[B2GP-PLYP-D3(BJ)//ωB97X-D3(BJ)] dissociation of gaseous CoCl into Co and Cl atoms (remark: not checked against measurements; the double hybrid and the other functionals disagree; spin-contaminated; an electronic state is unsure): BDE at 0 K = 3.24 eV
[ωB97M-V//ωB97X-D3(BJ)] the gas-phase dissociation SiMe(OMe) → Si(OMe) + CH3 (remark: not checked against measurements): BDE at 0 K = 3.23 eV
[r2SCAN-D4//ωB97X-D3(BJ)] splitting of a free RuOF2 molecule into neutral RuOF and F fragments (remark: not checked against measurements; a ground state's spin is unsure): BDE at 0 K = 4.55 eV
[PBE0-D3(BJ)//ωB97X-D3(BJ)] splitting of a free RhFCl2 molecule into neutral RhFCl and Cl fragments (remark: not checked against measurements): BDE at 0 K = 2.12 eV
[CCSD(T)//ωB97X-D3(BJ)] the gas-phase dissociation WOCl3 → WCl3 + O (remark: not checked against measurements; some of this molecule's thresholds have a large triples correction): BDE at 0 K = 7.06 eV
[B2GP-PLYP-D3(BJ)//ωB97X-D3(BJ)] splitting of a free GaFCl molecule into neutral GaCl and F fragments (remark: not checked against measurements): BDE at 0 K = 3.09 eV
[PBE0-D3(BJ)//ωB97X-D3(BJ)] gas-phase dissociation MeSO3H → CH2SO2OH + H, parent molecule: methanesulfonic acid (remark: not checked against measurements): BDE at 0 K = 4.30 eV
[ωB97M-V//ωB97X-D3(BJ)] gas-phase dissociation Zn(NHMe)2 → Zn(NHMe) + NHMe (remark: not checked against measurements): BDE at 0 K = 3.27 eV
[ωB97M-V//ωB97X-D3(BJ)] splitting of a free GeBr2 molecule into neutral GeBr and Br fragments (remark: not checked against measurements): BDE at 0 K = 3.34 eV
[r2SCAN-D4//ωB97X-D3(BJ)] splitting of a free ICN molecule into neutral CI and N fragments, parent molecule: cyanogen iodide (remark: not checked against measurements): BDE at 0 K = 8.02 eV
[PBE0-D3(BJ)//ωB97X-D3(BJ)] loss of H2O from ScCl3(OH2) to give ScCl3 in the gas phase (remark: not checked against measurements): BDE at 0 K = 1.20 eV
[r2SCAN-D4//ωB97X-D3(BJ)] gas-phase dissociation HfCpBr2 → HfBr2 + Cp (remark: not checked against measurements): BDE at 0 K = 4.72 eV
[ωB97M-V//ωB97X-D3(BJ)] splitting of a free RhCl4 molecule into neutral RhCl3 and Cl fragments (remark: not checked against measurements; a ground state's spin is unsure): BDE at 0 K = 1.76 eV
[PBE0-D3(BJ)//ωB97X-D3(BJ)] gas-phase dissociation TiF4(NCMe) → TiF4 + MeCN, NCMe: acetonitrile (remark: not checked against measurements): BDE at 0 K = 0.50 eV
[B2GP-PLYP-D3(BJ)//ωB97X-D3(BJ)] the gas-phase dissociation SiCl2BrI → SiCl2Br + I (remark: not checked against measurements): BDE at 0 K = 3.03 eV
[ωB97M-V//ωB97X-D3(BJ)] gas-phase dissociation Ti(vinyl)Cl3 → TiCl3 + C2H3 (remark: not checked against measurements): BDE at 0 K = 2.40 eV